First-principles data

Task: estimate the DFT-HSE06 result for Mn5Ge(100) surface (No. 65) (d_slab = 3.7 Å).
Answer: net magnetic moment μ 3.31 Bohr magnetons per atom

Q: What does optB88-vdW give for InMnI3(110) surface (No. 12) (d_slab = 8.5 Å) (remark: not the ground state)?
A: The net magnetic moment μ is 1.00 Bohr magnetons per atom.